| formula | symmetry | theory | result |
|---|---|---|---|
| AlBrI2 | P-1, no. 2 | HSE06+D3 | calculated minimum direct band gap 4.311 eV |
| ZnFe2RuC | P4/mmm, no. 123 | DFT-PBEsol | atomic orbital magnetic moment (most magnetic element) 0.060 μB; Hill-averaged Poisson ratio 0.287; polycrystalline longitudinal sound velocity 6.704 km s⁻¹; polycrystalline shear wave velocity 3.663 km s⁻¹; θD from elastic constants 542.8 K |